DFT (LDA) run on ε-TiH2 finished: single-crystal elastic constant C33 = 177.7 GPa, single-crystal elastic constant C44 = 22.26 GPa, Voigt-Reuss-Hill Poisson ratio ν_VRH = 0.419, isotropic aggregate V_P = 6.946 km/s, speed of sound (shear waves, polycrystal) = 2.589 km/s, θ_D from elastic constants = 461.8 K
DFT-PBEsol run on tetragonal CuGeP2 (space group I-42d, #122) finished: single-crystal elastic constant C33 = 124.6 GPa, single-crystal elastic constant C44 = 29.35 GPa, Voigt-Reuss-Hill Poisson ratio ν_VRH = 0.405